Calculated properties

formula  case  functional  remark  mean initial-state O 1s binding-energy shift (relative to the same atoms without the defect) [eV]
InGaZnO₄ with an amorphous structure  10 O atoms (those within 4 Å of the defect) at an O vacancy (charge +2; the missing O was bonded to 1 In, 1 Ga and 1 Zn; nearest metals In at 1.7 Å, Zn at 2.1 Å, Zn at 3.0 Å, Ga at 3.1 Å and Ga at 3.4 Å)  r2SCAN  not checked against measurements; a learned potential made the glass; includes a lasting rearrangement of the glass; without the cell's charged background, about 0.2 eV higher per unit of positive charge  -0.10